First-principles data

formula, system, theory, remark, ⁷¹Ga quadrupole coupling constant (C_Q) [MHz], asymmetry parameter of the nuclear quadrupole interaction
a-InGaZnO4 at a low density of 4.75 g/cm³, "Ga atom (bonded to 4 O; 2.43 Å from the defect) at interstitial H (charge -1; as a hydroxyl; nearest metals Ga at 2.4 Å, Zn at 2.6 Å, In at 2.6 Å, Ga at 3.0 Å and Ga at 3.1 Å)", DFT (r2SCAN), "such values missed their lab check; a learned potential made the glass; metals trap two of the electrons, and in HSE06 such forms are almost never as stable as charge +1; includes a lasting rearrangement of the glass", 27.3, 0.46